DFT results

formula & symmetry & system & method & remark & result & experiment \\
\hline
Y$_4$AuAsSe$_2$ & No. 2 & - & DFT-r2SCAN & - & density 6.615 g/cm3; nearest-neighbor distance averaged over all atoms 2.890 Å; a 8.117 Å; b lattice parameter 8.217 Å; c-axis lattice parameter 8.253 Å & - \\
niobia & No. 55 & - & DFT-r2SCAN & - & density 3.677 g/cm3; c-axis lattice parameter 3.543 Å; ⟨d$_{NN}$⟩ (Nb site, 5-fold coordination) 1.928 Å & Nb2O5 (phase not stated): density = 4.46 g/cm³ \\
CdHgZn$_2$S$_4$ & No. 1 & - & DFT-HSE06 & - & density 5.229 g/cm3; nearest-neighbor distance averaged over all atoms 2.400 Å; a 6.929 Å; b lattice parameter 6.944 Å; c-axis lattice parameter 8.012 Å & - \\
Hf$_5$Ni$_4$Ge & No. 123 & - & DFT-PBEsol & - & density 12.48 g/cm3; nearest-neighbor distance averaged over all atoms 2.716 Å; a 3.096 Å; c-axis lattice parameter 16.66 Å; ⟨d$_{NN}$⟩ (Ni site, 8-fold coordination) 2.720 Å & - \\
Hf3O & P-31c & - & DFT-r2SCAN & - & density 13.49 g/cm3; nearest-neighbor distance averaged over all atoms 2.272 Å; a 5.556 Å; c-axis lattice parameter 10.16 Å; ⟨d$_{NN}$⟩ (Hf site, 2-fold coordination) 2.273 Å & - \\
Ru2CoAl4 & P4/mmm & - & DFT-r2SCAN & - & density 6.230 g/cm3; nearest-neighbor distance averaged over all atoms 2.517 Å; a 4.126 Å; c-axis lattice parameter 5.778 Å; ⟨d$_{NN}$⟩ (Ru site, 8-fold coordination) 2.518 Å & - \\
LaErNi$_4$Ga$_2$ & No. 187 & - & DFT-PBEsol & - & density 8.419 g/cm3; nearest-neighbor distance averaged over all atoms 2.504 Å; a 4.119 Å; c-axis lattice parameter 9.135 Å; ⟨d$_{NN}$⟩ (Er site, 14-fold coordination) 3.021 Å & - \\
CP$_2$OSe$_2$ & No. 19 & - & r²SCAN+D3(BJ) & - & density 2.944 g/cm3; nearest-neighbor distance averaged over all atoms 1.741 Å; c-axis lattice parameter 14.31 Å; mean distance between the P site and its first-shell neighbors 1.986 Å & - \\
YScSb & No. 139 & - & DFT-PBEsol & - & density 5.700 g/cm3; nearest-neighbor distance averaged over all atoms 3.049 Å; a 4.294 Å; c-axis lattice parameter 16.16 Å; ⟨d$_{NN}$⟩ (Y site, 13-fold coordination) 3.486 Å & - \\
Ir$_2$Ni & No. 65 & - & DFT-PBEsol & - & density 18.86 g/cm3; nearest-neighbor distance averaged over all atoms 2.612 Å; a 3.755 Å; b lattice parameter 11.26 Å; c-axis lattice parameter 3.692 Å & - \\
SrBrCl & No. 65 & - & DFT-r2SCAN & - & density 3.093 g/cm3; nearest-neighbor distance averaged over all atoms 2.945 Å; a 9.407 Å; b lattice parameter 10.15 Å; c-axis lattice parameter 4.567 Å; ⟨d$_{NN}$⟩ (Sr site, 6-fold coordination) 2.979 Å & - \\
AgCu$_6$In & No. 187 & - & DFT-r2SCAN & - & density 9.339 g/cm3; nearest-neighbor distance averaged over all atoms 2.582 Å; a 5.366 Å; c-axis lattice parameter 4.306 Å; ⟨d$_{NN}$⟩ (Ag site, 12-fold coordination) 2.689 Å & - \\
Ru$_4$GaGe$_3$ & No. 146 & - & DFT-PBEsol & - & density 10.26 g/cm3; nearest-neighbor distance averaged over all atoms 2.445 Å; a 6.789 Å; c-axis lattice parameter 8.413 Å; ⟨d$_{NN}$⟩ (Ru site, 13-fold coordination) 2.757 Å & - \\
Ir$_4$Rh$_4$Zn$_4$Al$_3$Ge & No. 111 & - & DFT-r2SCAN & - & density 12.38 g/cm3; nearest-neighbor distance averaged over all atoms 2.570 Å; a 5.982 Å; c-axis lattice parameter 5.979 Å; ⟨d$_{NN}$⟩ (Ge site, 14-fold coordination) 2.750 Å & - \\
Mg$_2$VPN$_4$ & No. 42 & - & DFT-PBEsol & - & density 3.509 g/cm3; nearest-neighbor distance averaged over all atoms 1.806 Å; a 6.253 Å; b lattice parameter 6.256 Å; c-axis lattice parameter 9.026 Å; ⟨d$_{NN}$⟩ (V site, 4-fold coordination) 1.954 Å & - \\
SrPdCuZn & R3m & - & DFT-r2SCAN & - & density 6.256 g/cm3; nearest-neighbor distance averaged over all atoms 2.653 Å; a 4.329 Å; c-axis lattice parameter 15.85 Å; ⟨d$_{NN}$⟩ (Pd site, 6-fold coordination) 2.580 Å & - \\
Ge$_2$Zn$_2$STe$_3$ & No. 123 & - & DFT-r2SCAN & - & density 6.105 g/cm3; nearest-neighbor distance averaged over all atoms 2.661 Å; a 4.084 Å; c-axis lattice parameter 11.27 Å; ⟨d$_{NN}$⟩ (Zn site, 6-fold coordination) 2.864 Å & - \\
Gd$_3$Co$_2$Zn & No. 123 & - & DFT-PBEsol & doubtful & density 9.302 g/cm3; nearest-neighbor distance averaged over all atoms 2.898 Å; a 3.356 Å; c-axis lattice parameter 10.38 Å; mean distance between the Gd site and its first-shell neighbors 3.097 Å & - \\
SnMo$_2$S$_8$ & No. 12 & - & r²SCAN+rVV10 & - & density 3.966 g/cm3; nearest-neighbor distance averaged over all atoms 2.265 Å; a 10.36 Å; b lattice parameter 7.218 Å; c-axis lattice parameter 6.577 Å; interaxial angle β in the conventional cell 105.0 ° & - \\
Zr$_2$CoNiSi$_2$ & No. 166 & - & DFT-r2SCAN & - & density 5.916 g/cm3; nearest-neighbor distance averaged over all atoms 2.452 Å; a 3.844 Å; c-axis lattice parameter 23.44 Å; ⟨d$_{NN}$⟩ (Zr site, 10-fold coordination) 2.940 Å & - \\
PbMg$_3$SrN$_4$ & P1, triclinic & P1 ordered phase, 46% dissimilar pairs & DFT-HSE06 & - & density 5.359 g/cm3; nearest-neighbor distance averaged over all atoms 2.149 Å; a 6.271 Å; b lattice parameter 6.477 Å; c-axis lattice parameter 6.977 Å & - \\
Al$_3$Se$_3$S & No. 166 & - & DFT-r2SCAN & - & density 4.028 g/cm3; nearest-neighbor distance averaged over all atoms 2.418 Å; a 7.392 Å; c-axis lattice parameter 18.29 Å; mean distance between the Al site and its first-shell neighbors 2.515 Å & - \\
C$_4$H$_6$N$_6$S$_3$ & No. 15 & - & r²SCAN+D3(BJ) & - & density 1.748 g/cm3; nearest-neighbor distance averaged over all atoms 1.243 Å; a 13.20 Å; b lattice parameter 8.555 Å; interaxial angle β in the conventional cell 90.07 °; mean distance between the S site and its first-shell neighbors 1.491 Å & - \\
USbTe & I4/mmm & - & DFT-PBEsol & - & density 10.19 g/cm3; nearest-neighbor distance averaged over all atoms 3.104 Å; a 4.266 Å; c-axis lattice parameter 17.46 Å; ⟨d$_{NN}$⟩ (Sb site, 8-fold coordination) 3.088 Å & - \\
Ga$_4$In$_3$N$_7$ & No. 160 & - & DFT-HSE06 & - & density 6.535 g/cm3; nearest-neighbor distance averaged over all atoms 1.990 Å; a 3.324 Å; c-axis lattice parameter 57.47 Å; mean distance between the In site and its first-shell neighbors 2.096 Å & - \\
MoAg$_2$ & No. 71 & - & DFT-r2SCAN & - & density 10.37 g/cm3; nearest-neighbor distance averaged over all atoms 2.677 Å; a 2.677 Å; b lattice parameter 4.345 Å; c-axis lattice parameter 8.584 Å; ⟨d$_{NN}$⟩ (Ag site, 12-fold coordination) 2.874 Å & - \\
KSbBr$_4$ & No. 12 & - & r²SCAN+D3(BJ) & - & density 3.837 g/cm3; nearest-neighbor distance averaged over all atoms 2.881 Å; a 12.44 Å; b lattice parameter 4.231 Å; c-axis lattice parameter 8.177 Å; interaxial angle β in the conventional cell 104.9 ° & - \\
Cd$_4$IrAuIn$_2$ & No. 187 & - & DFT-r2SCAN & - & density 10.69 g/cm3; nearest-neighbor distance averaged over all atoms 2.769 Å; a 4.656 Å; ⟨d$_{NN}$⟩ (Cd site, 11-fold coordination) 3.055 Å & - \\
Sr$_3$Nb$_2$TiO$_9$ & No. 164 & - & DFT-r2SCAN & - & density 5.560 g/cm3; nearest-neighbor distance averaged over all atoms 2.154 Å; a 5.649 Å; c-axis lattice parameter 6.922 Å; ⟨d$_{NN}$⟩ (Sr site, 12-fold coordination) 2.825 Å & - \\
V3Co4Ge2Si2 & Immm & - & DFT-r2SCAN & - & density 7.237 g/cm3; nearest-neighbor distance averaged over all atoms 2.336 Å; a 3.595 Å; b lattice parameter 6.317 Å; c-axis lattice parameter 11.92 Å; mean distance between the V site and its first-shell neighbors 2.644 Å & - \\
Sb4Se3 & R-3m & - & DFT-r2SCAN & - & density 5.797 g/cm3; nearest-neighbor distance averaged over all atoms 2.860 Å; a 4.118 Å; c-axis lattice parameter 42.37 Å; mean distance between the Sb site and its first-shell neighbors 2.898 Å & - \\
CSi$_7$ & No. 166 & - & DFT-r2SCAN & - & density 2.347 g/cm3; nearest-neighbor distance averaged over all atoms 2.209 Å; a 3.762 Å; c-axis lattice parameter 72.25 Å; ⟨d$_{NN}$⟩ (C site, 4-fold coordination) 2.134 Å & - \\